SevenNet-l3i5 (machine-learned potential) predicts that trigonal Cr2WMoN4 [#156] has a G_Hill of 94.65 GPa, a Young's modulus E in the Hill approximation of 259.0 GPa, a single-crystal elastic constant C11 of 475.9 GPa, a single-crystal elastic constant C12 of 246.5 GPa, a single-crystal elastic constant C13 of 197.1 GPa and a single-crystal elastic constant C33 of 749.5 GPa.
SevenNet-l3i5 (machine-learned potential) gives monoclinic Sn2Ge5Se7 [#12] a G_Hill of 28.73 GPa and a Young's modulus E in the Hill approximation of 73.12 GPa.